DFT results

At the optB88-vdW//r2SCAN+rVV10 level, the reaction O-H* + CoCp2 → O-Co(C5H5)* + CpH (CoCp2 = bis(cyclopentadienyl)cobalt) at a full inhibitor layer of (dimethylamino)trimethylsilane (bound by SiMe3(NMe2) + H* → SiC3H9* + C2H7N; 2.8 per nm²) on amorphous SiO2 with 4.1 OH per nm² (1.45 nm² cell) (remark: not checked against measurements; a higher saddle may lie on the way; from a constrained structure, not a true saddle; one patch of a glass that a learned potential made; the slab has a lower form) shows a transition-state energy (relative to the separated reactants) of 2.16 eV, an activation barrier (from the adsorbed state) of 2.87 eV and a shift of the transition-state energy by the inhibitor (inhibited less uninhibited surface, each at its best site) of 2.42 eV. At the rev-vdW-DF2//r2SCAN+rVV10 level, the reaction O-H* + Mo(PhEt)2 → O-Mo(PhEt)(PhEt·H)* (Mo(PhEt)2 = bis(ethylbenzene)molybdenum) at a full inhibitor layer of aniline (bound by aniline + OH* → C6H6N* + H2O; 4.5 per nm²) on a-Al2O3 with a surface OH coverage of 7.2 per nm² (slab cell with a surface area of 1.11 nm²) (remark: not checked against measurements; a structure isn't fully relaxed; a surface atom is drawn up, over an unknown barrier; from a constrained structure, not a true saddle; one patch of a glass that a learned potential made; the slab has a lower form) shows a transition-state energy (relative to the separated reactants) of 8.90 eV and a shift of the transition-state energy by the inhibitor (inhibited less uninhibited surface, each at its best site) of 8.44 eV. According to r2SCAN+rVV10, the reaction HfCp(NMe2)3 → Hf(C5H5)(NMe2)2* + NMe2* (HfCp(NMe2)3 = (cyclopentadienyl)tris(dimethylamido)hafnium) at a full inhibitor layer of butanal (bound by butanal → C4H7O* + ½ H2; 3.8 per nm²), less one molecule per cell, on bare Ru(0001) surface (slab cell with a surface area of 1.57 nm²) (remark: not checked against measurements; from a constrained structure, not a true saddle; the inhibitors move aside, over an unknown barrier; the top may be a constrained point on the way into the layer) has a transition-state energy (relative to the separated reactants) of 0.27 eV and a shift of the transition-state energy by the inhibitor (inhibited less uninhibited surface, each at its best site) of 2.76 eV. According to optB88-vdW//r2SCAN+rVV10, the reaction MoO2Cl2 → MoO2Cl* + Cl* at a full inhibitor layer of (dimethylamino)trimethylsilane (bound by SiMe3(NMe2) → SiC5H14N* + ½ H2; 2.0 per nm²) on bare W(110) surface (slab cell with a surface area of 1.48 nm²) (remark: not checked against measurements) has a transition-state energy (relative to the separated reactants) of -3.69 eV and a reaction energy (from the separated reactants to the adsorbed products) of -3.86 eV. At the r2SCAN+rVV10 level, the reaction Ru(tmm)(CO)3 → Ru(tmm)(CO)2* + CO (Ru(tmm)(CO)3 = tricarbonyl(trimethylenemethane)ruthenium) at a full inhibitor layer of pivalic acid (bound by tBuCOOH + NH2* → C5H9O2* + NH3; 3.4 per nm²), less one molecule per cell, on amorphous Si3N4 film surface with NH2 and NH site densities of 4.3 and 4.3 nm⁻², respectively (slab cell with a surface area of 1.16 nm²) (remark: not checked against measurements; an unconfirmed saddle; its edge-sharing tetrahedra may be unusually reactive; one patch of a glass that a learned potential made; the slab has a lower form) shows a transition-state energy (relative to the separated reactants) of 2.05 eV, an activation barrier (from the adsorbed state) of 2.78 eV and a shift of the transition-state energy by the inhibitor (inhibited less uninhibited surface, each at its best site) of 1.13 eV. At the HSE06-D3(BJ)//r2SCAN+rVV10 level, the reaction O-H* + HfCp2Cl2 → O-Hf(C5H5)2Cl* + HCl (HfCp2Cl2 = dichlorobis(cyclopentadienyl)hafnium) at a full inhibitor layer of aniline (bound by aniline + OH* → C6H6N* + H2O; 4.2 per nm²), less one molecule per cell, on amorphous HfO2 with 6.7 OH per nm² (1.19 nm² cell) (remark: not checked against measurements; from a constrained structure, not a true saddle; one patch of a glass that a learned potential made) shows a transition-state energy (relative to the separated reactants) of 0.79 eV, an activation barrier (from the adsorbed state) of 1.82 eV and a shift of the transition-state energy by the inhibitor (inhibited less uninhibited surface, each at its best site) of 1.59 eV.